## In<sub>2</sub>C<sub>3</sub>N<sub>6</sub> (space group C2/m)
hybrid DFT (HSE06) results
calculated smallest valence-to-conduction band gap at the same k-point: 2.897 eV

## YScTa2O8 (space group I-4), on the lattice of YLuTa2O8
hybrid DFT (HSE06) results
calculated smallest valence-to-conduction band gap at the same k-point: 5.715 eV

## BeOsSi (space group I4mm)
HLE17 results
remark: doubtful: the gap is so narrow that the bands may be crossed or inverted
calculated smallest valence-to-conduction band gap at the same k-point: 0.783 eV

## BaSrTi<sub>2</sub>Sn<sub>4</sub>O<sub>12</sub> (space group I4mm), biaxially strained by -1% in the (001) plane
evGW0@r2SCAN results
calculated smallest valence-to-conduction band gap at the same k-point: 3.813 eV